amorphous SiO2 with an orthorhombic Hf0.5Zr0.5O2(100) overlayer, added Cl atom (bonded to 1 Hf at 2.47 Å and 1 Zr at 2.52 Å with an angle of 103°; 0.1 Å into the amorphous SiO2 from the interface) at an O vacancy with added Cl (charge -1; 0.1 Å into the amorphous SiO2 from the interface) in a stack
functional: HSE06 hybrid DFT
remark: one small model of the interface; the alloy is an ordered stand-in; includes a wider rearrangement of the stack; atoms move off their sites
q_Cl (IAO, ground state): -0.26 e